Simulation summary

formula & space group & system & functional & remark & surface energy [J/m²] \\
\hline
Ga$_2$La$_3$Ge$_4$(010) surface & C2/m & d$_{slab}$ = 8.5 Å & hybrid DFT (HSE06) & doubtful: it includes the strain energy of another functional's geometry & 0.8 \\